Task: estimate the DFT-HSE06 result for Sb substituting for Ge (4-fold site) in Ba2AuIn4Ge3 [C222] (1 in 9).
Answer: near-Fermi-level density of states (DOS, window half-width ≈ 0.4 eV) 0.325 states/eV per atom

Q: What does r2SCAN+rVV10 give for Cu7Ge [Immm]?
A: The near-Fermi-level density of states (DOS, window half-width ≈ 0.4 eV) is 0.274 states/eV per atom.

Task: estimate the GFN1-xTB (tight binding) result for SnGe5C2 [Cm].
Answer: near-Fermi-level density of states (DOS, window half-width ≈ 0.4 eV) 0.061 states/eV per atom

Task: estimate the optB88-vdW result for V_C[0] (site 3 of 3) in TiTa3Nb2C3 [P3m1] (36-site supercell).
Answer: near-Fermi-level density of states (DOS, window half-width ≈ 0.4 eV) 0.540 states/eV per atom